{"formula": "chd adsorbed on Ru(0001) precovered with 1.9 (MeCp) per nm²", "case": "1.59 nm² cell, chd: 1,3-cyclohexadiene", "xc": "rev-vdW-DF2", "minimum adsorbate–surface C–Ru distance [angstrom]": 2.17, "minimum adsorbate–surface H–Ru distance [angstrom]": 1.93, "longest C-C bond length in the adsorbate [angstrom]": 1.53, "intra-adsorbate C–H bond length [angstrom]": 1.15}